Computed values

Task: estimate the ωB97X-D3(BJ) result for gaseous RhH(Me-amd)(PH2)(CO) (Me-amd: N,N'-dimethylacetamidinate).
Answer: magnitude of the dipole moment 3.68 D